Calculated properties

Calculations on ordered Al0.5Ga0.5PTe2Se2 (P1, No. 1) with N12-SX (remark: doubtful) yield a mh* (harmonic average over directions) of 0.507 m₀.

Calculations on ScIn3Al3N7 (Cm, No. 8) with DFT-PBEsol yield a mh* (harmonic average over directions) of 0.939 m₀.